Computed values

HSE06 + SOC run on CaZnSn [P63/mmc, no. 194] finished: Seebeck tensor component Scc at room temperature without doping = -17 uV/K
r2SCAN + SOC run on ordered Mg0.2Cd0.8Te [I-4m2, no. 119] finished: thermopower S (undoped, T = 600 K) = -742 uV/K
HSE06 + SOC run on ordered W0.5Mo0.5Se2 [P-3m1, no. 164] finished: thermopower S (undoped, T = 600 K) = 19 uV/K
r2SCAN + SOC run on ordered GeTe0.8Se0.2 [C2/m, no. 12] (remark: The undoped crystal's own electrons and holes change the coefficient by 10 μV/K or more up to 10¹⁸ per cm³ at 300 K, up to 10¹⁹ at 600 K and up to 10²⁰ at 900 K, and the second set's often at heavier doping and lower temperature too. Those values hang on the gap, and on giving electrons and holes the same relaxation time. r2SCAN usually makes a gap too narrow. HSE06 gives these bands a gap of 0.27 eV) finished: thermopower S (undoped, T = 600 K) = 67 uV/K, thermopower S (undoped, T = 900 K) = 41 uV/K
r2SCAN + SOC run on GaRhS3 [Pnma, no. 62] finished: intrinsic Seebeck coefficient along the b axis at 900 K = 27 uV/K
r2SCAN + SOC run on Y3Pd2Si3 [Cmcm, no. 63] (remark: The undoped crystal's own electrons and holes change the coefficient by 10 μV/K or more up to 10²¹ per cm³ at 300 K, up to 10²¹ at 600 K and up to 10²¹ at 900 K, and the second set's often at heavier doping and lower temperature too. Those values hang on the overlap, and on giving electrons and holes the same relaxation time. HSE06 gives these bands no gap) finished: Seebeck tensor component Scc at 600 K without doping = -5 uV/K, Seebeck tensor component Scc at 900 K without doping = -8 uV/K
HSE06 + SOC run on Rh2WO6 [P42/mnm, no. 136] finished: undoped a-axis Seebeck coefficient at 600 K = -640 uV/K, Seebeck tensor component Scc at 600 K without doping = -425 uV/K
HSE06 + SOC run on Ba2Ag2ZnO2Se2 [Cmce] finished: undoped a-axis Seebeck coefficient at 900 K = -1144 uV/K, intrinsic Seebeck coefficient along the b axis at 900 K = -480 uV/K, Seebeck tensor component Scc at 900 K without doping = -478 uV/K
HSE06 + SOC run on InAl3Te4 [P63mc] finished: undoped a-axis Seebeck coefficient at 600 K = -663 uV/K, undoped a-axis Seebeck coefficient at 900 K = -470 uV/K
HSE06 + SOC run on BaAgVS4 [P21/m, no. 11] finished: intrinsic Seebeck coefficient along the direction of highest electrical conductivity at 900 K = 401 uV/K, 900 K undoped thermopower along the axis of second-highest σ = 456 uV/K
HSE06 + SOC run on BaLa2TiN4 [Cmcm] finished: thermopower S (undoped, T = 900 K) = -921 uV/K
r2SCAN + SOC run on YCuS2 [P212121, no. 19] (remark: The undoped crystal's own electrons and holes change the coefficient by 10 μV/K or more up to 10¹⁸ per cm³ at 900 K, and the second set's often at heavier doping and lower temperature too. Those values hang on the gap, and on giving electrons and holes the same relaxation time. r2SCAN usually makes a gap too narrow. HSE06 gives these bands a gap of 2.10 eV) finished: undoped a-axis Seebeck coefficient at 600 K = -806 uV/K, intrinsic Seebeck coefficient along the b axis at 600 K = -113 uV/K, Seebeck tensor component Scc at 600 K without doping = -634 uV/K